* thermal Ir ALD on Ir(211) (Ir(acac)3 + O$_{2}$), doses: 10 Pa for 2 s then 100 Pa for 10 s, with 5 s purges, acac: acetylacetonate: a mean-field microkinetic model on optB88-vdW//rev-vdW-DF2 (worse than guessing on published processes) (remark: this model missed its lab check; every site acts as a step edge in the model; the model has no sink for the precursor's carbon, so any that stays limits growth; crowding rests on a rough rule; etching; that may be false, as this functional puts deposition too far uphill; the outcome rests on a by-product's vapour pressure, which is very unsure; etching may be this functional's error) net Ir loading per cycle at T = 400 °C -0.67 atoms/nm²